Calculated properties

formula; symmetry; functional; remark; electron effective mass m* [mₑ]
Sn3ZrS6Se2; C2/m; r²SCAN; -; 0.44
AlBa2AsO6; Fm-3m; r²SCAN; -; 0.22
LaSeO3Cl; P21/m; GGA-PBEsol; doubtful: two programs disagree under PBEsol; 2.51
Ca4ZnSe5; R-3m; r²SCAN; -; 0.54
NbAlO4; Cmmm; MVS; -; 0.94
Na2Ca2SeTeF2; P4mm; vdW-DF; -; 0.30
In2S2Te; Cc; HSE; -; 0.22
WCa2O5; C2; GGA-PBEsol; doubtful: two programs disagree under PBEsol; 2.45